Calculated properties

NiAs-type ScTe (P6_3/mmc) (+2% uniaxial strain along [1-100]) was studied in r2SCAN meta-GGA, where its lowest optical phonon at the zone centre (negative if imaginary) equals 118.3 cm⁻¹.
SnGe2 (P-3m1) was studied in r2SCAN meta-GGA, where its lowest optical phonon at the zone centre (negative if imaginary) equals 43.43 cm⁻¹.